Calculated properties

Compound	Symmetry	Method	Formation energy [eV per atom]
Cs5Fe2P4	C2	DFT (r2SCAN)	-0.39
Rb4V2O7	C2/m	DFT (r2SCAN)	-2.44
Na2SrGeSe4	I-42m	r2SCAN+rVV10	-1.24
EuPdIn4	Cmcm	DFT (r2SCAN)	-0.58
SbO(AsO4)	C2/c	DFT (r2SCAN)	-1.38
CePd6Bi	Fm-3m	DFT (r2SCAN)	-0.50
Li2EuGe	Fm-3m	DFT (r2SCAN)	-0.46
Cs2RbBiF6	Fm-3m	DFT (r2SCAN)	-2.82
ScNiInAl4	P4/mmm	DFT (r2SCAN)	-0.44
Ca2Cr2Si2C	I4/mmm	r2SCAN+rVV10	-0.33
HoTm3O6	R-3	DFT-PBE	-3.60
AgLa2CoO6	P2_1/c	DFT-PBE	-2.00
CaMn2Sb2	I4_1md	hybrid DFT (HSE06)	-0.63
SrZnGeH2	P3m1	DFT (r2SCAN)	-0.47
ErFeC2	Amm2	DFT (r2SCAN)	-0.31
Na7Mn2Cl9F2	Immm	r2SCAN+U	-2.11